| crystal | space group | case | method | remark | result |
|---|---|---|---|---|---|
| intermetallic HfMn2 | P63/mmc | +2% biaxial strain parallel to (11-20) | PBEsol+SOC | - | calculated band gap 0.00 eV |
| cadmium zinc fluoride (CdZnF4) | - | free-standing 2D crystal, uniaxial strain ε_xx = +3.6%, x ∥ shortest lattice vector | PBE+SOC | doubtful | hole mass (harmonic mean over directions) 3.034 m_e |